DFT results

r²SCAN gives orthorhombic AuPd4Sc [Cmmm, no. 65] (remark: metallic, and in good metals electrons carry most of the heat) a ratio of bulk to shear moduli (K/G) of 2.67, a longitudinal sound velocity of 4.57 km s⁻¹, a shear wave velocity of 2.29 km s⁻¹, an average speed of sound of 2.56 km s⁻¹, a Debye temperature of 304 K and a minimum lattice thermal conductivity of 0.81 W/m-K.
r²SCAN gives TaTc [Pm-3m] (remark: metallic, and in good metals electrons carry most of the heat) a ratio of bulk to shear moduli (K/G) of 1.92, a longitudinal sound velocity of 5.65 km s⁻¹, a shear wave velocity of 3.13 km s⁻¹, an average speed of sound of 3.49 km s⁻¹, a Debye temperature of 413 K and a minimum lattice thermal conductivity of 1.0 W/m-K.
r²SCAN predicts that Lu6WO12 [R-3] has a ratio of bulk to shear moduli (K/G) of 2.19, a longitudinal sound velocity of 5.22 km s⁻¹, a shear wave velocity of 2.78 km s⁻¹, an average speed of sound of 3.11 km s⁻¹, a Debye temperature of 396 K and a minimum lattice thermal conductivity of 1.1 W/m-K.
r²SCAN gives orthorhombic Pr7Li8Ge10 [Cmmm, no. 65] (remark: metallic, and in good metals electrons carry most of the heat) a ratio of bulk to shear moduli (K/G) of 1.28, a longitudinal sound velocity of 4.77 km s⁻¹, a shear wave velocity of 2.95 km s⁻¹, an average speed of sound of 3.25 km s⁻¹, a Debye temperature of 352 K and a minimum lattice thermal conductivity of 0.78 W/m-K.